Simulation summary

When the (101) CaLaAgSeS₂ surface [Pnma, No. 62] is calculated with DFT (r2SCAN), the surface energy is 0.56 J/m2.
When Th₂Te₅ [C2/m, No. 12] is calculated with r²SCAN+D4, the formation energy is -1.28 eV/atom.
When the (111̄) baddeleyite-type niobium(V) oxynitride surface is calculated with DFT (r2SCAN), the surface energy is 1.31 J/m2.
We ran DFT (r2SCAN) on CuAu2TaTe4 [P-42m] (temperature: 600, carriers: electrons, doping: 19) and found that its ratio of the best axis's peak power factor with electrons at 600 K by AMSET to the worst axis's at that doping is 2.1, its peak figure of merit with electrons at 600 K for an assumed lattice is 0.86, its electrons' deformation potential is 1.6 eV, its electronic permittivity, as AMSET was given it is 9.0, its static permittivity, as AMSET was given it is 9.7 and its polar phonon's effective energy is 11 meV.
We ran r²SCAN+U on WMoO4 [Cmmm] (temperature: 100) and found that its share of the heat-carrying phonons' scattering that is by four-phonon collisions at 100 K by the Boltzmann equation in r2SCAN+U is 1.1 % and its free path beyond which half of the heat is carried at 100 K by the Boltzmann equation in r2SCAN+U is 734.3 nm.
When the (201) surface of BaSrHgSn [P4/nmm] is calculated with DFT (r2SCAN), the surface energy is 0.53 J/m2.
We ran HSE06, on the structure from r²SCAN+U, of the electrons alone, at long wavelengths on Na₄MgFe₃(PO₄)₄ [P1̄, No. 2] and found that its refractive index is 1.666 and its birefringence is 0.026.
We ran hybrid DFT (HSE06) on LiBe₅NOF₁₂ [P1, No. 1] and found that its calculated band gap is 4.68 eV.